| Formula | System | Theory | Remark | Result |
|---|---|---|---|---|
| gas-phase ligand exchange Ti(N(CH3)2)3Cp + AlH3 → TiH(N(CH3)2)3 + AlH2Cp | - | ωB97M-V//ωB97X-D3(BJ) | not checked against measurements | ΔH of reaction at 298 K 58.4 kJ mol⁻¹; free enthalpy of reaction ΔrG at 100 °C and 1 bar 42.0 kJ mol⁻¹; free enthalpy of reaction ΔrG at 200 °C and 1 bar 37.7 kJ mol⁻¹; free enthalpy of reaction ΔrG at 300 °C and 1 bar 33.5 kJ mol⁻¹; free enthalpy of reaction ΔrG at 400 °C and 1 bar 29.2 kJ mol⁻¹ |
| gas-phase formation of Ti(PH2)F3 and HF from TiF4 and PH3 by protonolysis | - | ωB97M-V//ωB97X-D3(BJ) | this method missed its lab check on transition metals' reaction enthalpies | ΔH of reaction at 298 K 149.1 kJ mol⁻¹; free enthalpy of reaction ΔrG at 100 °C and 1 bar 141.5 kJ mol⁻¹; free enthalpy of reaction ΔrG at 200 °C and 1 bar 139.4 kJ mol⁻¹; free enthalpy of reaction ΔrG at 300 °C and 1 bar 137.0 kJ mol⁻¹; free enthalpy of reaction ΔrG at 400 °C and 1 bar 134.5 kJ mol⁻¹ |
| the gas-phase insertion MoO2Cl2 + GeH2 → MoO2(GeH2Cl)Cl | - | ωB97M-V//ωB97X-D3(BJ) | this method missed its lab check on transition metals' reaction enthalpies | ΔH of reaction at 298 K -130.9 kJ mol⁻¹; free enthalpy of reaction ΔrG at 100 °C and 1 bar -77.2 kJ mol⁻¹; free enthalpy of reaction ΔrG at 200 °C and 1 bar -61.9 kJ mol⁻¹; free enthalpy of reaction ΔrG at 300 °C and 1 bar -46.5 kJ mol⁻¹; free enthalpy of reaction ΔrG at 400 °C and 1 bar -31.2 kJ mol⁻¹ |
| vapor-phase SiHCl insertion into a bond of NbCl5 producing Nb(SiHCl2)Cl4 | - | ωB97M-V//ωB97X-D3(BJ) | this method missed its lab check on transition metals' reaction enthalpies; an atom bridges the metal and another atom in the product | ΔH of reaction at 298 K -192.6 kJ mol⁻¹; free enthalpy of reaction ΔrG at 100 °C and 1 bar -132.2 kJ mol⁻¹; free enthalpy of reaction ΔrG at 200 °C and 1 bar -115.6 kJ mol⁻¹; free enthalpy of reaction ΔrG at 300 °C and 1 bar -99.0 kJ mol⁻¹; free enthalpy of reaction ΔrG at 400 °C and 1 bar -82.5 kJ mol⁻¹ |
| the gas-phase abstraction Rh(EtCp)(CO)2 + NH2 → Rh(cyclo[C(CH2CH2)CHCHCHCH])(CO)2 + NH3 | - | PW6B95-D3(BJ)//ωB97X-D3(BJ) | the same calculation in ωB97M-V missed its lab check on transition metals' reaction enthalpies | ΔH of reaction at 298 K -23.6 kJ mol⁻¹ |
| the gas-phase protolysis Rh(C2H4)2(acac) + PH3 → Rh(C2H4)2(PH2) + Hacac | Hacac: acetylacetone (enol), acac: acetylacetonate | ωB97M-V//ωB97X-D3(BJ) | this method missed its lab check on transition metals' reaction enthalpies | ΔH of reaction at 298 K 86.4 kJ mol⁻¹; free enthalpy of reaction ΔrG at 100 °C and 1 bar 68.2 kJ mol⁻¹; free enthalpy of reaction ΔrG at 200 °C and 1 bar 62.6 kJ mol⁻¹; free enthalpy of reaction ΔrG at 300 °C and 1 bar 56.9 kJ mol⁻¹; free enthalpy of reaction ΔrG at 400 °C and 1 bar 51.2 kJ mol⁻¹ |
| the gas-phase protolysis Hf(OH)2I2 + H2O → Hf(OH)3I + HI | - | ωB97M-V//ωB97X-D3(BJ) | this method missed its lab check on transition metals' reaction enthalpies | ΔH of reaction at 298 K 9.2 kJ mol⁻¹; free enthalpy of reaction ΔrG at 100 °C and 1 bar 5.0 kJ mol⁻¹; free enthalpy of reaction ΔrG at 200 °C and 1 bar 3.4 kJ mol⁻¹; free enthalpy of reaction ΔrG at 300 °C and 1 bar 1.5 kJ mol⁻¹; free enthalpy of reaction ΔrG at 400 °C and 1 bar -0.5 kJ mol⁻¹ |
| gas-phase silylation MoH2(EtCp)2 + SiH4 → MoH(EtCp)2(SiH3) + H2 | - | ωB97M-V//ωB97X-D3(BJ) | not checked against measurements | ΔH of reaction at 298 K -31.2 kJ mol⁻¹; free enthalpy of reaction ΔrG at 100 °C and 1 bar -17.2 kJ mol⁻¹; free enthalpy of reaction ΔrG at 200 °C and 1 bar -13.9 kJ mol⁻¹; free enthalpy of reaction ΔrG at 300 °C and 1 bar -11.0 kJ mol⁻¹; free enthalpy of reaction ΔrG at 400 °C and 1 bar -8.3 kJ mol⁻¹ |
| the gas-phase abstraction SiH(CH3)3 + CH3 → Si(CH3)3 + CH4 | - | ωB97M-V//ωB97X-D3(BJ) | - | ΔH of reaction at 298 K -39.0 kJ mol⁻¹; free enthalpy of reaction ΔrG at 100 °C and 1 bar -37.6 kJ mol⁻¹; free enthalpy of reaction ΔrG at 200 °C and 1 bar -36.9 kJ mol⁻¹; free enthalpy of reaction ΔrG at 300 °C and 1 bar -35.9 kJ mol⁻¹; free enthalpy of reaction ΔrG at 400 °C and 1 bar -34.7 kJ mol⁻¹ |
| the gas-phase protolysis Rh(MeCp)(chd) + HCOOH → Rh(HCOO)(chd) + MeCpH | MeCpH: 1-methylcyclopentadiene, chd: 1,3-cyclohexadiene | PBE0-D3(BJ)//ωB97X-D3(BJ) | the same calculation in ωB97M-V missed its lab check on transition metals' reaction enthalpies | ΔH of reaction at 298 K 100.9 kJ mol⁻¹ |
| formation of RuHCl2I(CO)2 from RuCl2(CO)2 and HI by gas-phase oxidative addition | - | ωB97M-V//ωB97X-D3(BJ) | this method missed its lab check on transition metals' reaction enthalpies | ΔH of reaction at 298 K 13.4 kJ mol⁻¹; free enthalpy of reaction ΔrG at 100 °C and 1 bar 67.7 kJ mol⁻¹; free enthalpy of reaction ΔrG at 200 °C and 1 bar 82.6 kJ mol⁻¹; free enthalpy of reaction ΔrG at 300 °C and 1 bar 97.3 kJ mol⁻¹; free enthalpy of reaction ΔrG at 400 °C and 1 bar 112.0 kJ mol⁻¹ |
| the gas-phase ligand exchange SiH(CH3)3 + SiH3N(CH3)2 → SiH(CH3)2(N(CH3)2) + SiH3CH3 | - | PW6B95-D3(BJ)//ωB97X-D3(BJ) | not checked against measurements | ΔH of reaction at 298 K -5.7 kJ mol⁻¹ |
| the gas-phase abstraction MoCp2Cl2 + CH3 → MoCp2Cl + CH3Cl | - | ωB97M-V//ωB97X-D3(BJ) | this method missed its lab check on transition metals' reaction enthalpies | ΔH of reaction at 298 K -74.0 kJ mol⁻¹; free enthalpy of reaction ΔrG at 100 °C and 1 bar -75.6 kJ mol⁻¹; free enthalpy of reaction ΔrG at 200 °C and 1 bar -75.5 kJ mol⁻¹; free enthalpy of reaction ΔrG at 300 °C and 1 bar -75.1 kJ mol⁻¹; free enthalpy of reaction ΔrG at 400 °C and 1 bar -74.6 kJ mol⁻¹ |
| gas-phase oxidative addition CuCp + HCl → CuHCpCl | - | PBE0-D3(BJ)//ωB97X-D3(BJ) | the same calculation in ωB97M-V missed its lab check on transition metals' reaction enthalpies; a species has a lower, rearranged form; the path may end in a higher isomer of the product; a species is a high-lying triplet, not what would really form | ΔH of reaction at 298 K 62.2 kJ mol⁻¹ |
| gas-phase protolysis Co(tmeda)Cl2 + HN(CH3)2 → Co(N(CH3)2)(tmeda)Cl + HCl | tmeda: tetramethylethylenediamine | r2SCAN-D4//ωB97X-D3(BJ) | the same calculation in ωB97M-V missed its lab check on transition metals' reaction enthalpies | ΔH of reaction at 298 K 118.7 kJ mol⁻¹ |
| the gas-phase protolysis RhF6 + (CH3)2NNH2 → Rh(CH3N(CH3)NH)F5 + HF | - | PW6B95-D3(BJ)//ωB97X-D3(BJ) | the same calculation in ωB97M-V missed its lab check on transition metals' reaction enthalpies; a species has a lower, rearranged form | ΔH of reaction at 298 K -401.1 kJ mol⁻¹ |
| gas-phase formation of Zr(OH)4 and HCl from Zr(OH)3Cl and H2O by protonolysis | - | PBE0-D3(BJ)//ωB97X-D3(BJ) | the same calculation in ωB97M-V missed its lab check on transition metals' reaction enthalpies | ΔH of reaction at 298 K 45.1 kJ mol⁻¹ |
| gas-phase oxidative addition Rh(C2H4)2(acac) + SiH2Cl2 → Rh(SiH2Cl)(C2H4)2(acac)Cl | acac: acetylacetonate | PW6B95-D3(BJ)//ωB97X-D3(BJ) | the same calculation in ωB97M-V missed its lab check on transition metals' reaction enthalpies | ΔH of reaction at 298 K 14.2 kJ mol⁻¹ |
| the gas-phase ligand exchange WH(CH3)5 + BH3 → WH2(CH3)4 + BH2CH3 | - | ωB97M-V//ωB97X-D3(BJ) | not checked against measurements | ΔH of reaction at 298 K -64.3 kJ mol⁻¹; free enthalpy of reaction ΔrG at 100 °C and 1 bar -76.9 kJ mol⁻¹; free enthalpy of reaction ΔrG at 200 °C and 1 bar -80.0 kJ mol⁻¹; free enthalpy of reaction ΔrG at 300 °C and 1 bar -83.0 kJ mol⁻¹; free enthalpy of reaction ΔrG at 400 °C and 1 bar -85.9 kJ mol⁻¹ |
| the gas-phase protolysis GeH4 + CH3CH(CH3)OH → GeH3OCH(CH3)2 + H2 | - | PBE0-D3(BJ)//ωB97X-D3(BJ) | - | ΔH of reaction at 298 K -5.8 kJ mol⁻¹ |
| gas-phase protolysis MoHCp2(OH) + H2O → MoCp2(OH)2 + H2 | - | ωB97M-V//ωB97X-D3(BJ) | this method missed its lab check on transition metals' reaction enthalpies | ΔH of reaction at 298 K 21.6 kJ mol⁻¹; free enthalpy of reaction ΔrG at 100 °C and 1 bar 32.8 kJ mol⁻¹; free enthalpy of reaction ΔrG at 200 °C and 1 bar 35.5 kJ mol⁻¹; free enthalpy of reaction ΔrG at 300 °C and 1 bar 37.9 kJ mol⁻¹; free enthalpy of reaction ΔrG at 400 °C and 1 bar 40.1 kJ mol⁻¹ |
| gas-phase F/N(CH3)2 exchange between GaF3 and Al(N(CH3)2)3 yielding Ga(N(CH3)2)F2 and Al(N(CH3)2)2F | - | PW6B95-D3(BJ)//ωB97X-D3(BJ) | not checked against measurements | ΔH of reaction at 298 K -81.8 kJ mol⁻¹ |
| gas-phase abstraction Al(CH3CH(CH3)O)(CH3)2 + O → Al(CH3C(CH3)O)(CH3)2 + OH | - | ωB97M-V//ωB97X-D3(BJ) | - | ΔH of reaction at 298 K -44.1 kJ mol⁻¹; free enthalpy of reaction ΔrG at 100 °C and 1 bar -54.9 kJ mol⁻¹; free enthalpy of reaction ΔrG at 200 °C and 1 bar -58.1 kJ mol⁻¹; free enthalpy of reaction ΔrG at 300 °C and 1 bar -61.4 kJ mol⁻¹; free enthalpy of reaction ΔrG at 400 °C and 1 bar -64.8 kJ mol⁻¹ |
| vapor-phase conversion of Sn(CH3)4 to Sn(N(CH3)2)(CH3)3 by ligand exchange with SiH3N(CH3)2 (byproduct SiH3CH3) | - | r2SCAN-D4//ωB97X-D3(BJ) | not checked against measurements | ΔH of reaction at 298 K 27.4 kJ mol⁻¹ |